First-principles data

InGaZnO₄ (amorphous, low density, 4.75 g/cm³), 13 O atoms (those within 4 Å of the defect) at an O vacancy (charge 0; the missing O was bonded to 3 In; nearest metals In at 1.7 Å, In at 1.9 Å, In at 2.0 Å, Zn at 3.1 Å and Zn at 3.4 Å) by r2SCAN (remark: not checked against measurements; a learned potential made the glass) => mean initial-state ΔE_B(O 1s) relative to the same atoms with no defect 0.05 eV